1. monoclinic LiNa2S6Y3 (space group C2/m): DFT-PBEsol mean distance from Na to its 6 nearest neighbours 2.844 Å, mean distance from Li to its 6 nearest neighbours 2.804 Å